First-principles data

Task: estimate the PET-OMat-S+D3(BJ) (machine-learned potential) result for GaAl₂PSb₂ in Imm2.
Answer: average volume per atom 25.8 A^3/atom